{"compound": "HfMoCO", "space_group": "P3m1", "method": "DFT (LDA)", "volume [Å³/atom]": 10.9}